Computed values

DFT (r2SCAN) run on GaSr4Ge3 (space group Pmm2) finished: ⟨q_Bader⟩(Sr) = 1.31 e, ⟨q_Bader⟩(Ga) = -1.11 e, ⟨q_Bader⟩(Ge) = -1.38 e
DFT (r2SCAN) run on Tc2Nd2O7 (space group Fd-3m) finished: maximum atomic-sphere spin moment excluding 4f moments = 1.71 μ_B, stabilization energy of the best altermagnetic state over the best competing magnetic state = -6.2 meV per magnetic atom
DFT (r2SCAN) run on chalcomenite (CuSeO3·2H2O) finished: spacing between the uppermost valence band and the next one of like spin = 0.00 eV
DFT (r2SCAN) run on CaTi(PO4)2 (space group C2/m) finished: stiffness matrix element C46 = -16.7 GPa